First-principles data

When a 2D sheet of tetragonal SnO (3 layers) is calculated with DFT-r2SCAN, the IP is 4.4 eV. Measurements on SnO (P4/nmm) find an ionisation energy of 4.65 eV (film, p-type, measured in air, photoelectron spectroscopy in air). We ran DFT-r2SCAN on an ordered InP0.2As0.8(100) slab in I-4m2 (4.3 Å film) and found that its IP is 5.4 eV. We ran DFT (LDA) on GeIn2Te4 in R-3m and found that its modulus of rigidity (Hill average) is 15.43 GPa, its Hill-averaged Young's modulus is 40.63 GPa, its C11 is 78.49 GPa, its C12 is 30.83 GPa, its C13 is 26.16 GPa and its C33 is 36.67 GPa. We ran revPBE on ScGaIn2O6 in R3 and found that its calculated electronic band gap is 2.3 eV. We ran DFT (LDA) on the (100) surface of NbP2 in C2/m (7.7 Å film) and found that its workfunction is 4.1 eV. When an In2Al2N3As(010) slab in Cm (5.3 Å film) is calculated with DFT (LDA), the IP is 5.3 eV. We ran SevenNet-l3i5 (machine-learned potential) on β-GaN and found that its formation energy per atom is -0.5 eV atom⁻¹. Measurements on GaN (P63mc) find a formation enthalpy of -160 kJ/mol. When a CsRbClI(11-20) slab in R3m (5.1 Å film) is calculated with LAK (remark: doubtful: it includes the strain energy of another functional's geometry), the surface energy γ is 0.2 J/m². When Pb6S5Se in P-3m1 is calculated with DFT-HSE06, the calculated electronic band gap is 0.7 eV. We ran HSE06@PBE on YLuSiGeO7 in P1 and found that its calculated electronic band gap is 6.3 eV. We ran DFT-PBE on a ScZnInO4(11-20) slab in R3m (5.1 Å film) and found that its electron affinity χ is 3.3 eV. We ran HSE06@PBE on a BaPbS2(11-20) slab in R-3m (8.7 Å film) and found that its IP is 4.4 eV. When CaY2Te2Se2 in P2/m is calculated with DFT-PBEsol, the cell parameter a is 7.123 Å, the length of lattice vector b is 4.237 Å and the lattice constant c is 7.248 Å. We ran PET-OMAD-S (machine-learned potential) on VGe2As in R3m (remark: doubtful: it includes the strain energy of another functional's geometry) and found that its formation energy per atom is 0.1 eV atom⁻¹. We ran DFT-r2SCAN on neutral silicon on the germanium site (next to 4 Ge) in Ge2Si in Pmn21 (24-atom cell) and found that its mean outward NN displacement Δr around the defect is -0.039 Å and its maximum atomic displacement in the host lattice is 0.042 Å. We ran DFT-PBEsol on hafnium replacing titanium in TiAl3 in C2/m (1 in 6) and found that its substitutional energy is 0.2 eV. When a GeSiCSn(11-20) slab in R3m (9.3 Å film) is calculated with BLYP (remark: doubtful: it includes the strain energy of another functional's geometry), the surface energy γ is 0.9 J/m². We ran PET-OMat-S (machine-learned potential) on phosphorus replacing tin (3-fold site) in Ge2Si3C3Sn2 in P3m1 (1 in 6) and found that its substitutional energy is 0.7 eV. We ran DFT-PBEsol on the (001) surface of PbI2 in P42/mnm (9.5 Å film) and found that its IP is 6.0 eV. When nitrogen replacing oxygen in scheelite-type CaMoO4 (12.5% N) is calculated with DFT-PBE, the net μ_spin per cell is 1 μ_B and the largest atomic spin magnetic moment is 0.476 μ_B. We ran PBE+D2 on Ga2TeSSe in Cc and found that its hole effective mass (harmonic mean over directions) is 0.332 m_0. When Hf substituting for Zr in ZrTi3N4 in Pm-3m (1 in 4) is calculated with LAK, the electronic DOS in a window of about ±0.4 eV centered on the Fermi energy is 0.415 states/eV per atom. We ran PET-MAD-S 1.6 (machine-learned potential) on the (110) surface of zinc-blende CdTe in F-43m (4.7 Å film) and found that its surface energy γ is 0.2 J/m². We ran DFT-PBEsol on Al4B4AsP5Sb2 in P1 and found that its cell volume per atom is 17 Å³ per atom. We ran DFT-PBE on a MoReNi4(100) slab in C2/m (11.5 Å film) and found that its calculated electronic band gap is 0.0 eV. We ran PET-MAD-S 1.6 (machine-learned potential) on an ordered W0.5Mo1.5N(010) slab in Imm2 (4.2 Å film) and found that its surface energy γ is 2.2 J/m². When a Ca3Cu2O4Cl2(101) slab in I4/mmm (11.5 Å film) is calculated with DFT-PBEsol (remark: doubtful), the electronic DOS in a window of about ±0.2 eV centered on the Fermi energy is 0.226 states/eV per atom. When Sc4Sb3AsSe8Te4 in R3m is calculated with r2SCAN+D3(BJ), the electron band mass is 0.44 m_0. We ran DFT-r2SCAN on HfZrNbN3 in P3m1 and found that its electronic DOS in a window of about ±0.2 eV centered on the Fermi energy is 0.331 states/eV per atom. We ran DFT-r2SCAN on Co3Pd in Imm2 and found that its electronic DOS in a window of about ±0.2 eV centered on the Fermi energy is 0.806 states/eV per atom, its average Fermi velocity is 3.620 10⁵ m/s, its spin polarization near the Fermi level is -69.08 % and its largest atomic spin magnetic moment is 1.923 μ_B. We ran rev-vdW-DF2 on GeBiSbSe4 in R3m and found that its hole effective mass (harmonic mean over directions) is 0.290 m_0. When TiNb2Al9 in C2/m is calculated with DFT-r2SCAN, the electronic DOS in a window of about ±0.4 eV centered on the Fermi energy is 0.252 states/eV per atom.